According to optB88-vdW, HfV2N in P4/nmm (on the lattice of HfTa2N) has a magnetic moment per atom of 0.22 Bohr magnetons per atom.
According to LC-ωPBE, LaTeCl in P4/nmm has a calculated minimum direct energy gap of 5.660 eV.
According to r2SCAN meta-GGA, CdZn2SeTe2 in Imm2 has a cell parameter a of 4.328 Å, a lattice constant b of 12.90 Å, a unit-cell parameter c of 6.140 Å, a ρ_calc of 5.594 g/cc and an average nearest-neighbor distance of 2.556 Å.
According to DFT (PBEsol), TiCu2Al in Fm-3m (-1% biaxial strain in the (110) plane) has a DOS within ~0.2 eV of E_F of 0.417 states/eV per atom, a mean carrier speed at the Fermi energy of 5.025 10⁵ m/s, a strain energy of 2.519 meV atom⁻¹ and a mean in-plane stress (negative in compression) of -3.148 GPa.